According to the study of adsorption in HSE06+D4 (starting from r2SCAN's structures), a (0 0 1) slab of Sc4GeP2Se (No. 123) has a HSE06+D4 adsorption energy of hydrogen of -0.02 eV.
At the the study of adsorption in HSE06+D4 (starting from r2SCAN's structures) level, the (021) surface of ZrGeSi (Cmcm) shows a HSE06+D4 adsorption energy of hydrogen of -0.27 eV, a HSE06+D4 adsorption energy of nitrogen of -1.00 eV and a difference in adsorption energies ΔE_ads(H) − ΔE_ads(N) from D4-corrected HSE06 of 0.73 eV.
At the the study of adsorption in HSE06+D4 (starting from r2SCAN's structures) level, a (1 0 0) slab of IrB (No. 63) shows a HSE06+D4 adsorption energy of hydrogen of -0.45 eV, a HSE06+D4 adsorption energy of sulfur of -0.72 eV and a difference in adsorption energies ΔE_ads(H) − ΔE_ads(S) from D4-corrected HSE06 of 0.28 eV.
According to the study of adsorption in HSE06+D4 (starting from r2SCAN's structures), the (01-11) surface of SrAl2C2 (P-3m1) (slab: large) (remark: at this coverage) has a HSE06+D4 adsorption energy of hydrogen of -0.08 eV.